With WC, we obtain for AlCo₂Mo (Fm-3m) (↑↑ spin arrangement) a density of states within about 0.4 eV of the Fermi level of 1.077 states/eV per atom, a spin polarisation near the Fermi level of -5.97 % and a largest spin moment on one atom of 1.088 μB.

Calculations on caesium hexafluoroosmate(V) (R-3m) with GW (G0W0@r²SCAN) yield a calculated band gap of 5.60 eV.

Calculations on AlCdAuTe₃ (Cm) with PBEsol (remark: without LO-TO splitting) yield a top optical phonon of 317 cm-1.

With MS2, we obtain for C15 Zn₂Zr (Fd-3m) a density of states within about 0.2 eV of the Fermi level of 1.254 states/eV per atom.

With PBEsol, we obtain for Ni₃PtCuCo₃ (Fmmm) a density of states within about 0.4 eV of the Fermi level of 1.281 states/eV per atom, a spin polarisation near the Fermi level of -66.26 % and a largest spin moment on one atom of 1.710 μB.

Calculations on Ca4As2ClI (R3m) (R3m order with 10% unlike pairs) with LDA yield a density of states within about 0.4 eV of the Fermi level of 0.530 states/eV per atom.

Calculations on TiHfGe₂O₈ (Imm2) with PET-OMat-S (machine-learned potential) yield a volume of 10.8 Å³/atom.

With r²SCAN, we obtain for C₅FeS₅ (C2/c) (under 2 GPa) (remark: doubtful) a mean electron mass of 3.75 m_e.

With N12, we obtain for Ba2ZrGeO6 (P4/mmm) (P4/mmm order with 33% unlike pairs) an energy relative to the Fm-3m order of 48.89 meV/atom.

Calculations on BiZnAg (C2/m) (biaxial ε_∥ = -1.2%, (010) plane) with r²SCAN yield a lattice constant a of 8.015 Å, a lattice constant b of 4.637 Å, a lattice constant c of 8.041 Å, a density of 9.433 g/cm³, a mean distance to the nearest neighbour of 2.756 Å and a shortest distance from Bi to its first shell of neighbours of 2.890 Å.

Calculations on CF₂OS (P2₁/c) (biaxial ε_∥ = -2.25%, (010) plane) with rVV10 yield an energy relative to the unstrained cell of 1.385 meV/atom and a mean in-plane stress, positive in tension of -0.701 GPa.

With r²SCAN, we obtain for Hf₂W₂C₃ (C2/m) a volume of 12.6 Å³/atom.

With PBEsol, we obtain for Ga₄Ag₃PdSrBa (I2₁2₁2₁) (uniaxial [001] strain of +3%) a density of states within about 0.4 eV of the Fermi level of 0.535 states/eV per atom, an energy relative to the unstrained cell of 1.887 meV/atom and a uniaxial stress, positive in tension of 1.055 GPa.

Calculations on MoTaN₂ (Pmma) with HSE06 yield a lowest optical phonon at the zone centre (negative if imaginary) of 144.6 cm⁻¹.

Calculations on rutile stannic oxide (P4₂/mnm) (biaxial ε_∥ = -1.5%, (100) plane) with r²SCAN yield a hole mass (harmonic mean over directions) of 1.510 m_e, an energy relative to the unstrained cell of 4.937 meV/atom and a mean in-plane stress, positive in tension of -4.292 GPa.

Calculations on CoBa₃ (Cmmm) with MACE-MPA-0 (machine-learned potential) yield a volume of 48.6 Å³/atom.